Relaxed structures from a DFT study of CH4 adsorbed on hydroxylated MgO(111), with 13.1 bridging OH per nm²

They can include metastable forms and reference structures, such as a clean host or a free molecule. Learned potentials proposed many of the starting structures, and made any amorphous part.

A slab (CH28Mg36O48), relaxed in r2SCAN+rVV10 with the first 36 atoms held:
113
Lattice="10.2758 0 0 -5.1379 8.8991 0 0 0 26" pbc="T T F"
H 0.854 1.482 5
H 5.992 1.482 5
H 3.423 2.966 5
H 8.561 2.966 5
H 0.854 4.449 5
H 5.992 4.449 5
H -1.714 5.932 5
H 3.423 5.932 5
H 0.854 7.415 5
H 5.992 7.415 5
H -1.714 8.898 5
H 3.424 8.898 5
O 0.855 1.48 5.954
O 5.993 1.48 5.954
O 3.424 2.963 5.954
O 8.562 2.963 5.954
O 0.855 4.446 5.954
O 5.993 4.446 5.954
O -1.714 5.929 5.954
O 3.424 5.929 5.954
O 0.855 7.412 5.954
O 5.993 7.412 5.954
O -1.714 8.896 5.954
O 3.424 8.896 5.954
Mg 2.567 1.48 7.016
Mg 7.705 1.48 7.016
Mg -0.002 2.963 7.016
Mg 5.136 2.963 7.016
Mg 2.567 4.446 7.016
Mg 7.705 4.446 7.016
Mg -0.002 5.93 7.016
Mg 5.136 5.93 7.016
Mg -2.57 7.413 7.016
Mg 2.567 7.413 7.016
Mg -0.002 8.896 7.016
Mg 5.136 8.896 7.016
O 4.28 1.48 8.235
O 9.418 1.48 8.235
O 1.711 2.963 8.235
O 6.849 2.963 8.235
O -0.858 4.446 8.235
O 4.28 4.447 8.235
O 1.711 5.93 8.235
O 6.849 5.93 8.235
O -0.858 7.413 8.235
O 4.28 7.413 8.235
O -3.427 8.896 8.235
O 1.711 8.896 8.235
Mg 0.855 1.48 9.447
Mg 5.992 1.48 9.447
Mg 3.423 2.963 9.447
Mg 8.561 2.963 9.447
Mg 0.855 4.447 9.447
Mg 5.993 4.447 9.447
Mg -1.714 5.93 9.447
Mg 3.424 5.93 9.447
Mg 0.854 7.413 9.447
Mg 5.993 7.413 9.447
Mg -1.714 8.896 9.447
Mg 3.424 8.896 9.447
O 2.567 1.48 10.66
O 7.705 1.481 10.659
O -0.002 2.963 10.66
O 5.136 2.963 10.659
O 2.567 4.446 10.66
O 7.705 4.447 10.66
O -0.002 5.929 10.659
O 5.136 5.93 10.66
O -2.571 7.413 10.66
O 2.568 7.412 10.659
O -0.002 8.896 10.659
O 5.137 8.896 10.659
Mg 4.28 1.48 11.878
Mg 9.418 1.48 11.878
Mg 1.711 2.963 11.879
Mg 6.849 2.963 11.878
Mg -0.858 4.447 11.877
Mg 4.28 4.446 11.877
Mg 1.711 5.929 11.878
Mg 6.849 5.93 11.879
Mg -0.858 7.413 11.878
Mg 4.28 7.413 11.878
Mg -3.427 8.896 11.877
Mg 1.711 8.896 11.877
O 0.855 1.48 12.941
O 5.992 1.481 12.939
O 3.424 2.964 12.941
O 8.561 2.963 12.942
O 0.854 4.446 12.941
O 5.992 4.447 12.941
O -1.714 5.929 12.941
O 3.423 5.93 12.942
O 0.854 7.412 12.938
O 5.993 7.413 12.941
O -1.714 8.896 12.942
O 3.425 8.896 12.937
H 8.554 0.001 13.89
H 0.85 1.479 13.894
H 5.997 1.475 13.892
H -1.707 2.976 13.895
H 3.426 2.959 13.894
H 5.994 4.442 13.894
H 0.856 4.452 13.894
H -1.711 5.933 13.894
H 3.432 5.915 13.895
H 0.857 7.422 13.891
H 5.987 7.414 13.894
H -1.728 8.896 13.895
H 2.244 7.997 15.729
H 7.382 0.873 15.777
H 0.707 8.884 15.782
C 1.738 8.875 16.13
H 1.759 8.845 17.217

A slab (CH28Mg36O48), relaxed in r2SCAN+rVV10 with the first 36 atoms held:
113
Lattice="10.2758 0 0 -5.1379 8.8991 0 0 0 26" pbc="T T F"
H 0.854 1.482 5
H 5.992 1.482 5
H 3.423 2.966 5
H 8.561 2.966 5
H 0.854 4.449 5
H 5.992 4.449 5
H -1.714 5.932 5
H 3.423 5.932 5
H 0.854 7.415 5
H 5.992 7.415 5
H -1.714 8.898 5
H 3.424 8.898 5
O 0.855 1.48 5.954
O 5.993 1.48 5.954
O 3.424 2.963 5.954
O 8.562 2.963 5.954
O 0.855 4.446 5.954
O 5.993 4.446 5.954
O -1.714 5.929 5.954
O 3.424 5.929 5.954
O 0.855 7.412 5.954
O 5.993 7.412 5.954
O -1.714 8.896 5.954
O 3.424 8.896 5.954
Mg 2.567 1.48 7.016
Mg 7.705 1.48 7.016
Mg -0.002 2.963 7.016
Mg 5.136 2.963 7.016
Mg 2.567 4.446 7.016
Mg 7.705 4.446 7.016
Mg -0.002 5.93 7.016
Mg 5.136 5.93 7.016
Mg -2.57 7.413 7.016
Mg 2.567 7.413 7.016
Mg -0.002 8.896 7.016
Mg 5.136 8.896 7.016
O 4.28 1.48 8.235
O 9.418 1.48 8.235
O 1.711 2.963 8.234
O 6.849 2.963 8.235
O -0.859 4.446 8.235
O 4.28 4.447 8.235
O 1.711 5.93 8.234
O 6.849 5.929 8.235
O -0.858 7.413 8.235
O 4.28 7.413 8.235
O -3.427 8.896 8.235
O 1.711 8.896 8.234
Mg 0.855 1.48 9.447
Mg 5.993 1.48 9.447
Mg 3.423 2.963 9.446
Mg 8.561 2.963 9.448
Mg 0.854 4.447 9.446
Mg 5.993 4.447 9.448
Mg -1.715 5.93 9.448
Mg 3.423 5.93 9.446
Mg 0.855 7.413 9.446
Mg 5.993 7.413 9.447
Mg -1.715 8.896 9.447
Mg 3.423 8.896 9.447
O 2.567 1.48 10.66
O 7.705 1.48 10.659
O -0.001 2.964 10.659
O 5.136 2.962 10.659
O 2.567 4.446 10.659
O 7.703 4.446 10.663
O -0.001 5.929 10.658
O 5.136 5.931 10.659
O -2.571 7.413 10.659
O 2.567 7.413 10.659
O -0.002 8.896 10.659
O 5.136 8.896 10.659
Mg 4.28 1.48 11.879
Mg 9.418 1.479 11.875
Mg 1.711 2.963 11.878
Mg 6.849 2.962 11.883
Mg -0.858 4.446 11.878
Mg 4.279 4.446 11.872
Mg 1.711 5.93 11.876
Mg 6.849 5.93 11.883
Mg -0.857 7.413 11.875
Mg 4.28 7.413 11.879
Mg -3.427 8.896 11.878
Mg 1.711 8.896 11.878
O 0.855 1.48 12.941
O 5.992 1.479 12.942
O 3.425 2.965 12.94
O 8.564 2.96 12.937
O 0.855 4.447 12.941
O 5.991 4.446 12.943
O -1.711 5.933 12.936
O 3.425 5.928 12.94
O 0.855 7.412 12.94
O 5.992 7.413 12.942
O -1.714 8.896 12.94
O 3.424 8.896 12.94
H 8.564 0.002 13.894
H 0.854 1.475 13.894
H 6 1.484 13.895
H -1.694 2.951 13.889
H 3.409 2.959 13.894
H 0.855 4.462 13.894
H 5.896 4.452 13.892
H -1.694 5.937 13.889
H 3.409 5.94 13.893
H -4.276 7.41 13.896
H 0.851 7.418 13.894
H -1.712 8.893 13.894
H -2.565 4.449 15.288
H -0.938 4.122 15.913
C -1.915 4.538 16.157
H -1.802 5.588 16.421
H 7.935 3.998 17

A slab (CH28Mg36O48), relaxed in r2SCAN+rVV10 with the first 36 atoms held:
113
Lattice="10.2758 0 0 -5.1379 8.8991 0 0 0 26" pbc="T T F"
H 0.854 1.482 5
H 5.992 1.482 5
H 3.423 2.966 5
H 8.561 2.966 5
H 0.854 4.449 5
H 5.992 4.449 5
H -1.714 5.932 5
H 3.423 5.932 5
H 0.854 7.415 5
H 5.992 7.415 5
H -1.714 8.898 5
H 3.424 8.898 5
O 0.855 1.48 5.954
O 5.993 1.48 5.954
O 3.424 2.963 5.954
O 8.562 2.963 5.954
O 0.855 4.446 5.954
O 5.993 4.446 5.954
O -1.714 5.929 5.954
O 3.424 5.929 5.954
O 0.855 7.412 5.954
O 5.993 7.412 5.954
O -1.714 8.896 5.954
O 3.424 8.896 5.954
Mg 2.567 1.48 7.016
Mg 7.705 1.48 7.016
Mg -0.002 2.963 7.016
Mg 5.136 2.963 7.016
Mg 2.567 4.446 7.016
Mg 7.705 4.446 7.016
Mg -0.002 5.93 7.016
Mg 5.136 5.93 7.016
Mg -2.57 7.413 7.016
Mg 2.567 7.413 7.016
Mg -0.002 8.896 7.016
Mg 5.136 8.896 7.016
O 4.28 1.48 8.235
O 9.418 1.48 8.235
O 1.711 2.963 8.235
O 6.849 2.963 8.235
O -0.858 4.446 8.235
O 4.28 4.446 8.234
O 1.711 5.93 8.235
O 6.849 5.93 8.235
O -0.858 7.413 8.235
O 4.28 7.413 8.235
O -3.427 8.896 8.235
O 1.711 8.896 8.234
Mg 0.855 1.48 9.448
Mg 5.993 1.48 9.446
Mg 3.423 2.963 9.447
Mg 8.562 2.963 9.447
Mg 0.855 4.446 9.447
Mg 5.992 4.447 9.446
Mg -1.714 5.93 9.447
Mg 3.423 5.929 9.446
Mg 0.855 7.413 9.447
Mg 5.993 7.413 9.448
Mg -1.715 8.896 9.447
Mg 3.424 8.896 9.447
O 2.567 1.48 10.661
O 7.705 1.48 10.66
O -0.002 2.963 10.66
O 5.136 2.963 10.659
O 2.567 4.446 10.66
O 7.705 4.447 10.659
O -0.001 5.93 10.658
O 5.136 5.928 10.658
O -2.571 7.415 10.66
O 2.567 7.413 10.659
O 0 8.896 10.658
O 5.136 8.896 10.66
Mg 4.281 1.481 11.875
Mg 9.418 1.48 11.879
Mg 1.711 2.963 11.879
Mg 6.849 2.964 11.877
Mg -0.858 4.447 11.878
Mg 4.28 4.447 11.878
Mg 1.711 5.93 11.878
Mg 6.849 5.93 11.877
Mg -0.858 7.412 11.875
Mg 4.279 7.413 11.875
Mg -3.427 8.896 11.885
Mg 1.711 8.896 11.878
O 0.854 1.481 12.943
O 5.992 1.481 12.941
O 3.425 2.963 12.94
O 8.561 2.963 12.941
O 0.855 4.447 12.941
O 5.993 4.447 12.941
O -1.713 5.929 12.936
O 3.424 5.93 12.94
O 0.854 7.413 12.941
O 5.989 7.411 12.939
O -1.711 8.897 12.941
O 3.423 8.896 12.94
H 3.49 0.011 13.892
H 0.856 1.473 13.896
H 6.004 1.482 13.894
H -1.71 2.973 13.894
H 3.418 2.961 13.894
H 0.846 4.446 13.894
H 5.985 4.428 13.894
H 3.416 5.928 13.894
H -1.727 5.951 13.888
H 0.856 7.406 13.894
H 5.963 7.37 13.89
H 3.428 8.895 13.894
H -2.811 7.771 15.478
H -3.12 6.059 15.825
H -1.515 6.756 16.142
C -2.587 6.949 16.156
H -2.895 7.206 17.168
